According to r²SCAN+rVV10, the reaction Ga(NMe2)* + F* + HNMe2(g) → Ga(NMe2)2* + HF(g) at a top Ga atom (originally bonded to 3 F and 2 O) on fluorinated β-Ga2O3(010), with 11.6 F per nm² (1.37 nm² cell) (remark: not checked against measurements; a state may be metastable; the surface is metastable, as it has a lower form) has a reaction energy of the ligand's uptake of 0.48 eV.
At the rev-vdW-DF2//r²SCAN+rVV10 level, the reaction Zn* + F* + Al(CH3)3(g) → Zn(CH3)* + AlF(CH3)2(g) at the added Zn atom (originally bonded to 5 F) on ZnF2(110) with a single extra ZnF2 formula unit (1.65 nm² cell) (remark: not checked against measurements) shows a reaction energy of the ligand's uptake of -1.14 eV.